Calculated properties

Br1 Lu1 Se1 in Pmmn by r2SCAN+rVV10 => field gradient Vzz (Lu) 3.39 ×10²¹ V/m², field gradient's asymmetry (Lu) 0.76, quadrupole coupling size (Lu) 286 MHz, highest NQR line (Lu) 57.5 MHz, field gradient Vzz (Se) 2.85 ×10²¹ V/m², field gradient's asymmetry (Se) 0.17
Ca2 P2 Zn1 in P63/mmc by HSE06 => calculated band gap 1.18 eV